DFT results

According to r2SCAN+rVV10, a single Ir adatom on Ag(111) under 3% of biaxial tension (remark: functionals disagree on its spin) has a ΔE_ex (exchange with a surface atom) of -1.721 eV.
At the r2SCAN+rVV10 level, an isolated Cu adatom on Mo(211) (remark: the slab's magnetism may be an artefact) shows a ΔE_ex (exchange with a surface atom) of 0.880 eV.
At the r2SCAN+rVV10 level, a single tungsten adatom on copper (100) subjected to 3% in-plane biaxial compression (remark: the adatom is metastable, as it's lower once it enters or rearranges the surface; functionals disagree on its spin) shows a ΔE_ex (exchange with a surface atom) of -1.336 eV.
At the r2SCAN+rVV10 level, a single W adatom on Al(111) with Ru in a quarter of its top layer (remark: the adatom is metastable, as it's lower once it enters or rearranges the surface; the adatom is partly embedded, or the surface buckles under it; probably depends on the cell's size; functionals disagree on its spin; the added element's arrangement is assumed) shows a ΔE_ex (exchange with a surface atom) of -2.392 eV.
At the DFT (PBEsol) level, an isolated Ga adatom on Pd(100) shows a ΔE_ex (exchange with a surface atom) of 0.289 eV.
At the DFT (PBEsol) level, an isolated Os adatom on Rh(110) (remark: functionals disagree on its spin) shows a ΔE_ex (exchange with a surface atom) of -0.803 eV.
At the RPBE level, an isolated Ta adatom on Ni(100) shows a ΔE_ex (exchange with a surface atom) of -1.067 eV.
According to DFT (PBEsol), one Ru adatom on strained Pt(111) (ε_xx = ε_yy = +3%) has a ΔE_ex (exchange with a surface atom) of -0.427 eV.
At the DFT (PBEsol) level, one Co atom adsorbed on two Ti monolayers grown pseudomorphically on Ta(110) (remark: functionals disagree on its spin; the added element's arrangement is assumed) shows a ΔE_ex (exchange with a surface atom) of -0.466 eV.